Calculated properties

Formula; Space group; Theory; Remark; Formation energy from the elements [eV/atom]; measured
spinel magnesium chromite; -; PBE+U; -; -2.58; formation enthalpy -418.54 kcal/mol, or -2.5928 eV/atom (298 K)
rhombohedral SbI3; R-3; RPBE; it relaxed far from the starting structure; -0.38; formation enthalpy -23 kcal/mol (BiI3 type, 298 K)
KAg2SbS4; I-42m; PBE0; -; -0.49; -
Ba3Ta2Se9; P21/c; DFT-HSE06; -; -1.45; -
9R-barium ruthenate; R-3m; DFT-PBE; -; -1.81; -
TmAu₂; I4/mmm; DFT-PBEsol; -; -0.91; -
Tl₂BiP₂S₇; C2/c; LAK; -; -0.52; -
diyttrium carbide electride; R-3m; MS2; -; -0.35; -